Computed values

o-hafnium oxide in Pca21, Sr-for-Hf substitution by DFT-HSE06 (remark: the host may rearrange around Sr_Hf(+1)) => spin magnetic moment in the +1 charge state 1 μ_B